Simulation summary

We ran DFT-PBEsol on random substitution of aluminum by tungsten in NiAl in Pm-3m (concentration 12% on the aluminum sublattice, 6.1 per 100 sites overall) and found that its typical distance from W to the nearest W is 3.56 Å, its typical distance from W to the nearest Al is 2.85 Å, its typical distance from W to the nearest Ni is 2.48 Å, its typical distance from Al to the nearest Al is 2.83 Å, its typical distance from Al to the nearest Ni is 2.47 Å and its typical distance from Ni to the nearest Ni is 2.81 Å.